First-principles data

Within r2SCAN+rVV10, Ir2S3 (iridium sulfide) (space group R-3c) is found to have a total magnetic moment per atom of 0.00 Bohr magnetons per atom.
Mn2Ga2C (space group P63/mmc) was studied in r2SCAN (remark: the magnetic order is undecided), where its maximum local magnetic moment equals 2.35 Bohr magnetons, its net magnetization equals 0.85 T, its absolute spin polarisation at the Fermi level equals 20 % and its magnetic energy difference ΔE = E_other − E_FM (lowest-energy other order) equals 2 meV per magnetic atom.
Within r2SCAN, NbSi (niobium silicide) (space group Pnma) (no spin) is found to have a ρ of 6.54 g cm⁻³, a cohesion energy of 6.14 eV atom⁻¹ and a N(E_F) of 0.538 per eV per atom.
VAl2Si2O8 (space group P-3) was studied in r2SCAN+U, where its total magnetic moment per atom equals 0.00 Bohr magnetons per atom.
Cr2Mn3H5 (chromium manganese hydride) (space group C2/m) was studied in r2SCAN, where its bulk modulus B equals 125 GPa.
Within r2SCAN, Cs2MgGe4 (cesium magnesium germanide) (space group Cmcm) is found to have an average volume per atom of 36.8 Å3/atom.
Within r2SCAN, the (001) face of Zr5N6 (zirconium nitride) (space group Cmcm) is found to have an electron work function of 3.86 eV.
Within r2SCAN, Sc6ZnGaC2 (scandium zinc gallium carbide) (space group Fm-3m) is found to have a total magnetic moment per atom of 0.00 Bohr magnetons per atom.
SrLa2ZnO5 (strontium lanthanum zinc oxide) (space group Pna21) was studied in r2SCAN, where its E_f equals -3.04 eV atom⁻¹.
Within r2SCAN+U, AgNi4O5 (silver nickel oxide) (space group C2/m) is found to have a ρ of 7.17 g cm⁻³ and a formation energy with respect to competing phases of 33 meV per atom.
Within r2SCAN+rVV10, CsYSn4S10 (cesium yttrium tin sulfide) (space group Cm) is found to have a bulk modulus B of 21 GPa.
Ba3VO5 (barium vanadium oxide) (space group I4/mcm) was studied in r2SCAN+U, where its average volume per atom equals 17.4 Å3/atom.